Calculations on a surface Mo atom (bonded to H, O and 10 Mo, and to Cl of the adsorbate; 1.1 Å below the adsorbate-free surface's top heavy atom) beside reacted HCl (split into Cl (on Mo) and H (on Mo)) on Mo(110) surface with a 1/2 ML (2×1) oxygen overlayer in threefold sites (coverage 0.89 per nm²) with RPBE ΔSCF on r2SCAN+rVV10 geometries (remark: other products may be lower) yield an E_B(Mo 3d5/2) (E_F = 0, calibrated to one experimental line) of 228.23 eV and a binding energy offset of the molybdenum 3d5/2 photoemission peak from the substrate's own peak of 0.33 eV.

With transition-state theory on optB88-vdW//r2SCAN+rVV10 (no better than guessing on published processes), we obtain for the initial uptake of RuO4 after the inhibitor trimethoxy(propyl)silane (100 Pa; a layer with a one-molecule gap in each cell wherever it stays) on uncovered Ru(0001) compared with a SiOCH surrogate, methylated amorphous SiO2 carrying 2.8 Si-bound CH3 and 1.4 OH per nm² (precursor at 10 Pa) (remark: r2SCAN+rVV10 missed its lab check on sticking probabilities; first steps on ideal surfaces, not a film's selectivity; one patch of a glass that a learned potential made; the slab may have a lower form; this approach missed its lab check on selectivity; uptake on Ru(0001) may be too high; uptake on SiOCH may be too low) a log10 of the ratio of the uptake rate on Ru(0001) to that on SiOCH at 150 °C of 12.0, a log10 of the ratio of the uptake rate on Ru(0001) to that on SiOCH at 250 °C of 10.5 and a log10 of the ratio of the uptake rate on Ru(0001) to that on SiOCH at 350 °C of 9.5.